TiN(100) (clean surface), reaction C2H5S* → C2H4 + S* + H* at a full inhibitor layer of diethyl sulfide (bound by Et2S → C2H5S* + C2H5*; 2.2 per nm²), 1.78 nm² cell | RPBE//r²SCAN+rVV10 (remark: r2SCAN+rVV10 missed its lab check on layers' densities and losses) | Ea 1.97 eV | reaction energy to the adsorbed products 1.54 eV | reaction energy to the separated products 0.96 eV | desorption energy of the gaseous by-product -0.58 eV
dehydrated amorphous SiO2 with 1.4 free OH groups per nm² and strained, exposed Si atoms, reaction [C4H9S]* + Ru(EtCp)2 → EtCp* + [C4H9S]Ru(EtCp) (Ru(EtCp)2 = bis(ethylcyclopentadienyl)ruthenium) at a full inhibitor layer of butanethiol (bound by BuSH → C4H9S* + H*; 0.7 per nm²), 1.45 nm² cell, gas at 10 Pa | transition-state theory on ωB97M-V//r²SCAN+rVV10 (remark: not checked against measurements; from a constrained structure, not a true saddle; one patch of a glass that a learned potential made; the slab has a lower form; with estimated vibrations) | common logarithm of the net per-site reaction rate in s⁻¹ at 150 °C, competition from other reactions ignored -33.4 | common logarithm of the net per-site reaction rate in s⁻¹ at 250 °C, competition from other reactions ignored -27.6 | common logarithm of the net per-site reaction rate in s⁻¹ at 350 °C, competition from other reactions ignored -23.7
amorphous HfO2 film surface with an areal OH density of 6.7/nm², reaction O-H* + Hf(OiPr)4 → O-Hf(OiPr)3* + iPrOH (Hf(OiPr)4 = tetraisopropoxohafnium) at a full inhibitor layer of aniline (bound by aniline + OH* → C6H6N* + H2O; 4.2 per nm²), less one molecule per cell,, 1.19 nm² cell | r²SCAN+rVV10 (remark: not checked against measurements; from a constrained structure, not a true saddle; one patch of a glass that a learned potential made; the true top may be higher) | ΔE‡ relative to the separated reactants -0.04 eV | change in transition-state energy on inhibition, inhibited minus uninhibited, most favourable site on each surface 2.64 eV
bare (110) face of tungsten, tetrakis(dimethylamido)molybdenum adsorbed on a full inhibitor layer of butanethiol (bound by BuSH → C4H9S* + ½ H2; 6.1 per nm²), 1.48 nm² cell | optB88-vdW//r²SCAN+rVV10 (remark: not checked against measurements) | ΔE_ads for the molecularly adsorbed state (negative = stable) -0.62 eV
bare (0001) face of ruthenium, reaction [C4H9S]* + HfCpCl3 → Cl* + [C4H9S]Hf(C5H5)Cl2 (HfCpCl3 = trichloro(cyclopentadienyl)hafnium) at a full inhibitor layer of butanethiol (bound by BuSH → C4H9S* + ½ H2; 5.7 per nm²), less one molecule per cell,, 1.57 nm² cell, gas at 10 Pa | transition-state theory on rev-vdW-DF2//r²SCAN+rVV10 (remark: not checked against measurements; from a constrained structure, not a true saddle; with estimated vibrations) | common logarithm of the net per-site reaction rate in s⁻¹ at 150 °C, competition from other reactions ignored -17.0 | common logarithm of the net per-site reaction rate in s⁻¹ at 250 °C, competition from other reactions ignored -14.1 | common logarithm of the net per-site reaction rate in s⁻¹ at 350 °C, competition from other reactions ignored -12.2